First-principles data

## Ga3In2ScN6 in P31m
LDA results
remark: doubtful
orientationally averaged effective hole mass (harmonic average): 2.433 m₀

## Sn3Hf2O10 in Cmmm
PBEsol results
orientationally averaged effective hole mass (harmonic average): 1.801 m₀

## AlLuTa2O8 in P2
PBE results
orientationally averaged effective hole mass (harmonic average): 1.905 m₀

## MgZn4O5 in Cm, +1% biaxial strain in the (100) plane
PBE results
orientationally averaged effective hole mass (harmonic average): 0.569 m₀
strain energy Es: 1.295 meV/atom
mean in-plane stress (negative in compression): 1.829 GPa

## GaInS2, two-dimensional crystal, in-plane strain: -0.5%, biaxial
RPBE results
remark: doubtful
orientationally averaged effective hole mass (harmonic average): 3.073 m₀

## TiZrHfPb3O9 in P3m1, (0001) biaxial strain, ε∥ = +2%, ε⊥ = 0
r2SCAN results
orientationally averaged effective hole mass (harmonic average): 0.806 m₀
strain energy Es: 11.26 meV/atom
mean in-plane stress (negative in compression): 6.617 GPa

## chalcopyrite AgGaS2 in I-42d, +2% biaxial strain in the (001) plane
PBE results
orientationally averaged effective hole mass (harmonic average): 0.414 m₀
strain energy Es: 3.123 meV/atom
mean in-plane stress (negative in compression): 1.164 GPa

## CsSrBr3 (cesium strontium bromide) in Cm, in the CsSrI3 lattice
LDA results
remark: doubtful: the cells may differ in a second way, such as a distortion that only some of them made, so their differences needn't come from the stated change
orientationally averaged effective hole mass (harmonic average): 2.304 m₀

## Al2GaAsSb2 in Pm, strained +1.5% in shear between [010] and [100]
PBE results
orientationally averaged effective hole mass (harmonic average): 0.263 m₀
strain energy Es: 0.780 meV/atom
stress in shear: 0.596 GPa

## SnSi4Ge5 in I-4, +0.5% strain applied along the [001] axis
optB86b-vdW results
orientationally averaged effective hole mass (harmonic average): 0.126 m₀

## SnGe2N4 in R3m, strained +3.6% in shear between [1-100] and [11-20]
PBEsol results
remark: doubtful
orientationally averaged effective hole mass (harmonic average): 0.838 m₀

## ferruccite (NaBF4) in Cmcm
PBEsol+U results
remark: doubtful
orientationally averaged effective hole mass (harmonic average): 5.958 m₀

## HgZnMgTe3 in Imm2, +2% (001) biaxial strain
SCAN results
orientationally averaged effective hole mass (harmonic average): 0.200 m₀

## Sr2HfPbO6 in Fm-3m
LDA results
orientationally averaged effective hole mass (harmonic average): 1.252 m₀

## In4ZnCdO8 in F-43m, 20 GPa
PBEsol results
remark: doubtful
orientationally averaged effective hole mass (harmonic average): 1.606 m₀

## Ga2PAs in Pmn21
LDA+SOC results
orientationally averaged effective hole mass (harmonic average): 0.128 m₀

## La3TaO7 in Cmmm, +0.5% biaxial strain in the (001) plane
PBE results
remark: doubtful
orientationally averaged effective hole mass (harmonic average): 1.492 m₀

## ScLuSi2O7 in C2/m, C2 atomic arrangement with 67% mixed pairs
PBEsol results
orientationally averaged effective hole mass (harmonic average): 3.226 m₀

## BaCd2P2 in P-3m1, +0.5% biaxial strain in the (11-20) plane
PBEsol results
orientationally averaged effective hole mass (harmonic average): 0.141 m₀

## Al2Cu2SSe3 in C2
LDA results
orientationally averaged effective hole mass (harmonic average): 0.366 m₀

## TaScBa2O6 in P4/mmm, -1.2% (001) biaxial strain
PBE results
remark: doubtful
orientationally averaged effective hole mass (harmonic average): 1.662 m₀

## InGaP2 in Cm
PBE results
orientationally averaged effective hole mass (harmonic average): 0.183 m₀

## Li3CsS2 in P-3m1
WC results
orientationally averaged effective hole mass (harmonic average): 2.549 m₀
Voigt–Reuss–Hill shear modulus: 4.31 GPa
VRH Young's modulus: 11.08 GPa
elastic stiffness coefficient c11: 16.69 GPa
elastic stiffness coefficient c12: 8.17 GPa

## Al4P2AsSb in Cm
mBJ results
remark: doubtful
orientationally averaged effective hole mass (harmonic average): 0.332 m₀

## Zr3HfSe8 in P1
PBEsol results
remark: doubtful: the gap is so narrow that the bands may be inverted
orientationally averaged effective hole mass (harmonic average): 0.316 m₀

## GaB2N2P in P3m1, on the lattice of AlB2N2P
r2SCAN results
orientationally averaged effective hole mass (harmonic average): 0.368 m₀

## Al2InPAs2 in I-4m2, 2 GPa
GLLB-SC results
orientationally averaged effective hole mass (harmonic average): 0.268 m₀

## AlInScN3 in P3m1, strained +3.6% in shear between [1-100] and [0001]
AM05 results
orientationally averaged effective hole mass (harmonic average): 0.572 m₀

## YNbO4 (yttrium niobate) in Imm2
PBE results
remark: doubtful
orientationally averaged effective hole mass (harmonic average): 4.934 m₀

## Y4AsO4Cl in P2/m, -0.5% uniaxial strain along [010]
r2SCAN results
remark: doubtful
orientationally averaged effective hole mass (harmonic average): 0.701 m₀

## CdMnSe2 in Pm, +1% biaxial strain in the (100) plane
r2SCAN results
remark: doubtful
orientationally averaged effective hole mass (harmonic average): 0.424 m₀

## TiZrBa2O6 in P4/mmm, +3% strain applied along the [001] axis
PBEsol results
remark: doubtful
orientationally averaged effective hole mass (harmonic average): 1.193 m₀